Computed values

formula, functional, high-frequency dielectric constant, lowest optical phonon frequency at Γ [cm-1], highest Γ-point phonon frequency including LO–TO splitting [cm-1]
norbergite (Mg3SiO4F2), DFT (r2SCAN), 2.46, 111, 1057